rev-vdW-DF2 gives the reaction Me-amd* + O* → CH3NC(CH3)NCH2* + OH* on Ru(0001) (Me-amd: N,N'-dimethylacetamidinate) (remark: not checked against measurements) a reaction energy relative to isolated adsorbed species, without coadsorbate interactions of 0.31 eV.